SiH2Br* → SiH2* + Br* on Mo(321) / harmonic transition-state theory on RPBE//rev-vdW-DF2 / log10(k_f/s⁻¹) at 200 °C: 9.8 / log10(k_f/s⁻¹) at 300 °C: 10.3 / log10(k_f/s⁻¹) at 400 °C: 10.6 / log10 of the reverse reaction rate per site in s⁻¹ at unit coverages and 300 °C: -2.7
reaction Ru(C6H6)(chd)* → Ru(cyclo[CH2CHCHCHCHCH])(C6H6)* + H* on Ru(0001) precovered with 7.5 O per nm², 1.59 nm² cell, chd: 1,3-cyclohexadiene / harmonic transition-state theory on optB88-vdW//rev-vdW-DF2 (remark: the same calculation in rev-vdW-DF2 missed its lab check on clean surfaces' barriers; may be too fast, as any rise to the separated fragments isn't counted) / log10(k_f/s⁻¹) at 200 °C: 2.3 / log10(k_f/s⁻¹) at 300 °C: 4.2 / log10(k_f/s⁻¹) at 400 °C: 5.5
ligand-elimination step Rh(CH2CHCH2)* + H* → Rh* + CH3CHCH2* on Rh(111) / harmonic transition-state theory on rev-vdW-DF2 (remark: this method missed its lab check on barriers; the saddle is only one stage's, and another may be higher; DFT didn't follow the whole path) / common logarithm of the rate constant of the forward reaction in s⁻¹ per site, at 200 °C and unit coverages: 3.7 / common logarithm of the rate constant of the forward reaction in s⁻¹ per site, at 300 °C and unit coverages: 5.2 / common logarithm of the rate constant of the forward reaction in s⁻¹ per site, at 400 °C and unit coverages: 6.3 / log10 of the reverse reaction rate per site in s⁻¹ at unit coverages and 300 °C: 10.8